amorphous InGaZnO4 of low density (5.53 g/cm³), H atom (neighbours Zn at 1.69 Å (which has 4 O), In at 2.43 Å (4 O); nearest O at 2.27 and 2.60 Å) with the most spin in its sphere at interstitial H (charge 0; as H on metal; nearest metals Zn at 1.7 Å, In at 2.4 Å, Zn at 2.7 Å, Zn at 3.0 Å and Zn at 3.8 Å); HSE06 on r2SCAN geometries (remark: a learned potential made the glass; the structure isn't a minimum in HSE06; this form is never the stable one in HSE06); isotropic ¹H hyperfine coupling: 928 MHz; principal ¹H hyperfine value (smallest in size): 925 MHz; principal ¹H hyperfine value (middle in size): 929 MHz; principal ¹H hyperfine value (largest in size): 931 MHz